Calculated properties

| Formula | Case | Functional | Remark | Result |
|---|---|---|---|---|
| gaseous HOF | name: hypofluorous acid | ωB97M-V//ωB97X-D3(BJ) | not checked against measurements | first vertical ionization energy 12.87 eV; adiabatic ionization energy (AIE) 12.52 eV; adiabatic electron affinity EA_ad (anion fragments into a weakly bound complex) 2.76 eV; negative-ion vertical detachment energy (ion made up of loosely held fragments) 4.85 eV |
| gaseous GeH2(PMe3) | name: dihydrido(trimethylphosphine)germanium | PBE0-D3(BJ)//ωB97X-D3(BJ) | not checked against measurements | first vertical ionization energy 7.47 eV; adiabatic ionization energy (AIE) 6.72 eV |
| gaseous AlH(NMe2) | name: (dimethylamido)hydridoaluminium | r²SCAN-D4//ωB97X-D3(BJ) | not checked against measurements | first vertical ionization energy 7.65 eV; adiabatic ionization energy (AIE) 6.83 eV; vertical first electron affinity 0.53 eV; adiabatic EA 0.91 eV; vertical photodetachment energy of the anion 1.15 eV |
| gaseous TaO(NH2)3 | name: triamidooxotantalum | ωB97M-V//ωB97X-D3(BJ) | not checked against measurements | first vertical ionization energy 9.19 eV; adiabatic ionization energy (AIE) 9.02 eV |
| gaseous CrO2H2 | name: dihydridodioxochromium | ωB97M-V//ωB97X-D3(BJ) | not checked against measurements; unsure, as CCSD(T) disagrees; the double hybrid and the other functionals disagree | first vertical ionization energy 12.09 eV; adiabatic IE with rearrangement upon ionization 7.76 eV; vertical first electron affinity 2.80 eV; adiabatic EA 3.39 eV; vertical photodetachment energy of the anion 3.77 eV |
| gaseous MgH(OMe) | name: hydrido(methoxo)magnesium | ωB97M-V//ωB97X-D3(BJ) | not checked against measurements | first vertical ionization energy 9.62 eV; adiabatic ionization energy (AIE) 9.11 eV; adiabatic EA 0.07 eV; vertical photodetachment energy of the anion 0.63 eV |
| gaseous RhH3 | name: rhodium trihydride | r²SCAN-D4//ωB97X-D3(BJ) | not checked against measurements | first vertical ionization energy 9.39 eV; adiabatic IE with rearrangement upon ionization 8.72 eV; vertical first electron affinity 0.20 eV; adiabatic EA 0.45 eV; vertical photodetachment energy of the anion 2.71 eV |
| gaseous AlCl(OMe) | name: chloro(methoxo)aluminium | B2GP-PLYP-D3(BJ)//ωB97X-D3(BJ) | not checked against measurements | first vertical ionization energy 8.59 eV; adiabatic ionization energy (AIE) 7.28 eV; vertical first electron affinity 1.37 eV; adiabatic EA 1.85 eV; vertical photodetachment energy of the anion 2.34 eV |
| gaseous SiCl2(NH3) | name: amminedichlorosilicon | ωB97M-V//ωB97X-D3(BJ) | not checked against measurements | first vertical ionization energy 8.61 eV; adiabatic ionization energy (AIE) 7.87 eV; adiabatic electron affinity EA_ad (anion fragments into a weakly bound complex) 0.48 eV; negative-ion vertical detachment energy (ion made up of loosely held fragments) 1.56 eV |
| gaseous Zr(MeCp) | name: (methylcyclopentadienyl)zirconium | ωB97M-V//ωB97X-D3(BJ) | not checked against measurements; a ground state's spin is unsure | first vertical ionization energy 5.24 eV; adiabatic ionization energy (AIE) 5.24 eV |
| gaseous GeF3Cl | name: chlorotrifluorogermane | CCSD(T)//ωB97X-D3(BJ) | - | first vertical ionization energy 13.45 eV |
| gaseous BiO | name: bismuth monoxide | B2GP-PLYP-D3(BJ)//ωB97X-D3(BJ) | not checked against measurements | first vertical ionization energy 7.93 eV; adiabatic ionization energy (AIE) 8.03 eV; vertical first electron affinity 0.97 eV; adiabatic EA 1.14 eV; vertical photodetachment energy of the anion 1.08 eV |
| gaseous AlMe2(SiCl3) | name: dimethyl(trichlorosilyl)aluminium | r²SCAN-D4//ωB97X-D3(BJ) | not checked against measurements | first vertical ionization energy 9.05 eV; adiabatic IE with rearrangement upon ionization 8.21 eV; vertical first electron affinity 0.61 eV; adiabatic EA 1.26 eV; vertical photodetachment energy of the anion 2.05 eV |
| gaseous BBr3(NCMe) | name: (acetonitrile)tribromoboron | CCSD(T)//ωB97X-D3(BJ) | not checked against measurements | first vertical ionization energy 9.33 eV; adiabatic ionization energy (AIE) 8.94 eV; vertical first electron affinity 0.29 eV; adiabatic EA 1.45 eV; vertical photodetachment energy of the anion 2.98 eV |
| gaseous Sb(SH)3 | name: tris(sulfanyl)antimony | PBE0-D3(BJ)//ωB97X-D3(BJ) | not checked against measurements | first vertical ionization energy 8.90 eV; adiabatic ionization energy (AIE) 8.54 eV; vertical first electron affinity 0.17 eV; adiabatic EA 1.18 eV; vertical photodetachment energy of the anion 2.65 eV |
| gaseous Te(OMe)2 | name: dimethoxotellurium | CCSD(T)//ωB97X-D3(BJ) | not checked against measurements | first vertical ionization energy 8.24 eV; adiabatic ionization energy (AIE) 7.97 eV; adiabatic EA 1.09 eV; vertical photodetachment energy of the anion 2.69 eV |